According to HSEsol+SOC, Bi1 Nb2 Ni1 in P2$_1$/m, #11 (+1% biaxial strain in (010), no Poisson relaxation) has a computed bandgap energy of 0.0 eV.
At the DD-RSH-CAM level, Br1 I6 K1 in R$\bar{3}$m, #166 shows a computed minimum direct energy gap of 2.482 eV.
At the DFT-HSE06 level, CaZnSiGeN4 in I-4 (-1% biaxial strain in the (001) plane) shows a computed minimum direct energy gap of 4.035 eV, an energy difference ΔE with respect to the unstrained lattice of 1.013 meV per atom and an average of the two in-plane principal stresses (tension taken as positive) of -1.353 GPa.
At the DFT-r2SCAN level, Ag1 Cu2 Ni3 Sn2 in R3m, #160 shows a density of states within about 0.2 eV of the Fermi energy of 0.453 states/eV per atom.
According to rev-vdW-DF2+U, Fe1 O6 Sr2 Ta1 in P4/mmm, #123 (+2% isotropic strain within the (001) plane) has a total magnetic moment per atom of 0.5 μ_B/atom.
According to DFT-r2SCAN, C1 Ta1 in P6$_3$/mmc, #194 (NiAs-type input structure) has a crystal density of 13.64 g/cm³, a ⟨d$_{NN}$⟩ of 2.276 Å, a lattice parameter a of 3.136 Å, a unit cell dimension c of 5.516 Å and a minimum pair distance r$_{min}$ around Ta sites of 2.276 Å. When C1 Ta1 (cubic, Fm-3m) is measured, the density is 14.5 g/cm³ (293 K).
At the PET-OMat-S (machine-learned potential) level, ZnS in P42/mnm shows a compression modulus of 64 GPa. As measured, ZnS (zincblende, F-43m) has a bulk modulus of 77.6 GPa.
At the HSE06+D3 level, As2 Bi4 Se3 in P$\bar{3}$m1, #164 (uniaxial strain ε = +1.5% along [1$\bar{1}$00]) shows an atomic volume of 28 Å^3/atom.
According to DFT-PBEsol, Ca1 Co1 Ni3 O8 in R$\bar{3}$m, #166 has a total magnetic moment per atom of 0.1 μ_B/atom.
At the HISS level, F2 H4 K3 Rb3 in C2, #5 shows a computed bandgap energy of 5.1 eV.
According to DFT (LDA), Mg1 Zn1 Zr1 in P4/nmm, #129 has a computed bandgap energy of 0.0 eV.
At the DFT-r2SCAN level, Ga2 N5 Sc3 in I$\bar{4}$m2, #119 (-2.4% isotropic strain within the (001) plane) shows a computed bandgap energy of 2.2 eV.